Computed values

Mn4VFeGe2N2 (I422, No. 97) by PBEsol+DMFT -> calculated VBM–CBM gap 0.00 eV
WCoNi2 (I4/mmm), (100) surface, 3.5 Å film by EAM (force field) -> γ_surf 2.21 J/m2
Ba2Ca7 (P-31m, No. 162) by PBEsol -> mean atomic volume 44.0 Å³ per atom
Ti5Al11 (Pmm2, No. 25) by r²SCAN -> unit-cell parameter a 2.864 Å, unit-cell parameter b 4.598 Å, lattice constant c 19.61 Å
TlSe-type KInS2 (I4/mcm) by MGGAC -> calculated Eg (direct) 3.360 eV
AlGaO3 (P6_1, No. 169) by HSE06 -> energy at which optical absorption first reaches 10 per micrometre 6.407 eV, reflectance at 589 nm 5.700 %, 589 nm refractive index 1.627, imaginary refractive index (589 nm) 0.000, 193 nm refractive index 1.904, imaginary refractive index (193 nm) 0.155
Rh2Pt4In5Sn3 (Pm) by PBEsol -> ΔEf -0.39 eV/atom
Hf3ZnO (Cmcm, No. 63), In-on-Zn substitution, 1 in 6 by vdW-DF-cx -> average DOS within approximately ±0.4 eV of the Fermi level 0.592 states/eV per atom
Sr6CSeCl6 (P4/mmm, No. 123), neutral C on the Cl site (site 1 of 3), 28-atom cell by vdW-DF2 -> net spin magnetization integrated over the cell 3 μ_B, largest local spin magnetic moment μ_spin 0.694 μ_B
Ag4CuIn3 (P3m1, No. 156) by r²SCAN -> unit-cell parameter a 3.097 Å, lattice constant c 18.25 Å, density ρ 9.194 g/cm³, ⟨dNN⟩ 2.844 Å, separation of the closest pair of atoms 2.671 Å
RuInO4 (001) (P2/c, No. 13), 5.2 Å film by HSE06 (remark: not the ground state) -> largest local spin magnetic moment μ_spin 0.546 μ_B
Y2C2Se (P-1, No. 2) by HSE06 -> average DOS within approximately ±0.4 eV of the Fermi level 0.202 states/eV per atom
Ni3CuAl4 (Pmmm, No. 47), Ga-on-Al substitution (next to 8 Ni), 1 in 16 by r²SCAN -> average DOS within approximately ±0.4 eV of the Fermi level 0.328 states/eV per atom
MgZn7S5Se3 (Cm, No. 8), neutral Zn vacancy (site 5 of 7), 32-atom cell, from the pure elements by PBEsol -> formation enthalpy 3.74 eV
Sc4Cu2GaAl (R-3m, No. 166), Si-on-Al substitution, 1 in 4 by PBEsol -> substitution energy -0.85 eV
Nb3Ir (Pm-3n, No. 223) by TPSS -> average DOS within approximately ±0.4 eV of the Fermi level 0.775 states/eV per atom